Calculated properties

With GGA-PBEsol, we obtain for a (100) film of Fe2Ni3 (about 7 Å thick ({211} on the underlying cubic axes), with Mn for the outermost Fe) a mean NN distance of 2.411 angstrom, a vertical distance between the top and bottom atoms of 6.266 angstrom and a separation between a replacement atom and the closest atom in the rest of the thin film of 2.414 angstrom.